Calculated properties

At the DFT (PBEsol) level, CoPd6Al (space group P4/mmm) (remark: not the ground state) shows a calculated energy band gap of 0.00 eV. At the HSE06 hybrid DFT level, AlInCu2O4 (space group P2/m, monoclinic) (at a pressure of 1.5 GPa) shows a calculated energy band gap of 2.56 eV. According to r2SCAN+D3(BJ), Pt2V2Se5Te3 (space group P3m1, trigonal) (FM state) has a calculated energy band gap of 0.00 eV. According to rev-vdW-DF2, L12 Pt3Y has a calculated energy band gap of 0.00 eV. As measured, unstrained InGaZnO4 (phase not stated) has a band gap of 3.4 eV. At the vdW-DF-C09 level, IGZO (space group R3m, rhombohedral) (shear strain of +3% between the [11-20] and [1-100] directions) shows a calculated energy band gap of 1.24 eV. At the HSE06 hybrid DFT level, ZrAg2Cs2Se4 (space group P1, triclinic) shows a calculated energy band gap of 2.10 eV. According to HISS, PdCaSi2Ge (space group I4mm, tetragonal) (lattice parameters set to CaPdGa2Ge values) has a calculated energy band gap of 0.00 eV. According to DD-RSH-CAM, SrCaF4 (space group P4/mmm) (-3% biaxial strain in the (001) plane, other dimensions held) has a calculated energy band gap of 13.32 eV. According to r2SCAN meta-GGA, PbSrGeSe4 (space group Ama2, orthorhombic) (shear strain of +1.2% between the [100] and [010] directions) has a calculated energy band gap of 1.80 eV. According to HSE06+D3(BJ), C5H13N3O3 (space group P-1, triclinic) (+1% biaxial strain parallel to (001)) has a calculated energy band gap of 5.74 eV. At the mBEEF level, AuAcTeO6 (space group P312, trigonal) (remark: doubtful: a missing or small moment may come from starting with too little spin, or none) shows a calculated energy band gap of 0.00 eV. At the r2SCANh level, CuLiMgSiSTe3 (space group P1, triclinic) shows a calculated energy band gap of 2.07 eV.